Computed values

DFT-r2SCAN predicts that Ti8Ga5C4 (0001) in P-6m2, hexagonal has a surface energy of 1.06 J/m2.
r2SCAN+rVV10 predicts that the (110) surface of Li3Ba3YSc2O9 in C2221 has a semilocal ionisation energy of 4.00 eV and a semilocal electron affinity of 0.57 eV.
DFT-r2SCAN predicts that La2Ni2Zn in Immm has a density of 7.52 g/cm³, an energy above competing phases of 3 meV/atom, a cohesive energy of 4.05 eV/atom and a states at Fermi level of 0.77 per eV per atom.
RPBE gives Mg4Zn4Sn7As16 (101) in P-4, tetragonal (remark: relaxed again to a volume 9% larger than its try's) an adsorption energy of H by RPBE of -0.29 eV, an adsorption energy of OH by RPBE of -0.35 eV and an adsorption energy of H less that of OH by RPBE of 0.05 eV.
DFT-r2SCAN gives a neutral O vacancy in La2Ti2O7 in P21 a change of the net moment by a vacancy of 0.00 μB.
HSE06, as a correction to r2SCAN+rVV10 gives AgCd4Al(BF4)4F10 (001) in P-1, triclinic an ionisation energy by HSE06 of 11.48 eV and an electron affinity by HSE06 at the most stable face of 8.00 eV.
DFT-r2SCAN gives V4Mo3Tc (101) in I4/mmm, tetragonal a surface energy of 3.31 J/m2.
r2SCAN+U predicts that Cu2Ni2TeO6 in C2/m, monoclinic has a calculated band gap of 0.90 eV.
r2SCAN+rVV10 gives GaGeO2(AsO4) in C2 a volume of 14.3 Å³/atom.
r2SCAN+rVV10 gives Ca2Ru2O7 (110) in Fd-3m, cubic an ionization energy of 5.15 eV.
DFT-HSE06 gives Na2ZnGeO4 in Pc, monoclinic a net magnetic moment of 0.00 μB/atom.
DFT-r2SCAN gives MgFeIr3Be in P3m1 a formation energy of -0.32 eV/atom.
DFT-r2SCAN gives Zn3CoSe4 in P-4m2, tetragonal a bulk modulus of 65 GPa.
DFT-HSE06 gives Al3BO6 in Pnma, orthorhombic a calculated band gap of 7.63 eV.
DFT-r2SCAN gives the (011) surface of ZnSn3O7 in P-1 a surface energy of 1.16 J/m2.
r2SCAN+rVV10 gives CaIn2Te2 in R-3m, rhombohedral a net magnetic moment of 0.00 μB/atom.
DFT-HSE06 gives In3W2Se7 in P-6 a calculated least direct gap of 1.76 eV and a calculated band gap with spin-orbit coupling of 1.43 eV.
DFT-HSE06 gives TlLuCl6 in R-3, rhombohedral a calculated least direct gap of 3.26 eV.
DFT-r2SCAN gives Ti2Nb2N3 (001) in Pmma, orthorhombic a surface energy of 1.77 J/m2.
DFT-HSE06 gives PbMg2O4 in Fd-3m, cubic a calculated least direct gap of 2.12 eV and a calculated band gap with spin-orbit coupling of 2.13 eV.
r2SCAN+rVV10 gives the (0001) surface of Rb4Zr5O12 in R-3 a surface energy of 0.25 J/m2.
DFT-r2SCAN predicts that W2Ni9Pt in I4/mmm has a bulk modulus of 254 GPa.
r2SCAN+rVV10 predicts that the (100) surface of Mg2SnSiP4 in Pc has a surface energy of 0.87 J/m2.
DFT-HSE06 gives BaMgVN3 in Cmcm, orthorhombic a calculated least direct gap of 0.73 eV.